formula & symmetry & case & method & formation energy [eV/atom] & experiment \\
\hline
Ba$_{3}$C$_{4}$N$_{2}$Ni & P2$_{1}$/m & - & PBE & -0.39 & - \\
BrGaTe & P$\bar{3}$m1 & - & r2SCAN+rVV10 & -0.64 & - \\
cotunnite-type zirconia & Pnma & - & r2SCANh & -3.69 & ZrO2 (monoclinic, P21/c): formation enthalpy = -1100.6 kJ/mol (298 K) \\
BBe$_{2}$F$_{2}$LiO$_{3}$ & P1 & - & PBE & -2.77 & - \\
As$_{2}$BK$_{3}$ & Immm & - & r²SCAN & -0.49 & - \\
Cl$_{3}$I$_{3}$O$_{7}$S$_{2}$ & P1 & - & r2SCAN+D4 & -0.75 & - \\
Ca2Os3B5 & C2 & - & r²SCAN & -0.44 & - \\
SbSeBr & Pnma & - & HSEsol & -0.47 & - \\
NO$_{2}$ (nitrogen dioxide) & Im$\bar{3}$ & - & r2SCAN+D4 & -0.17 & - \\
HgCl$_{2}$ (mercuric chloride) & Pnma & - & r2SCAN+D4 & -0.84 & formation enthalpy = -230.1 kJ/mol, or -0.7949 eV/atom (orthorhombic, 298 K) \\
F$_{18}$K$_{3}$Ti$_{4}$ & R3 & - & r²SCAN & -3.57 & - \\
Si(OH)4 & I-4 & - & r2SCAN+rVV10 & -1.68 & Si(OH)4 (phase not stated): formation enthalpy = -1481.1 kJ/mol (298 K) \\
AlMgPd$_{4}$Ti$_{4}$ & P4/mmm & - & r²SCAN & -0.61 & - \\
BLiSi$_{2}$ & P2$_{1}$2$_{1}$2$_{1}$ & spin-paired calculation & r²SCAN & -0.08 & - \\
F$_{6}$NbTl & R$\bar{3}$m & - & r²SCAN & -3.10 & - \\
HfMgOsSn & F$\bar{4}$3m & - & r²SCAN & -0.26 & - \\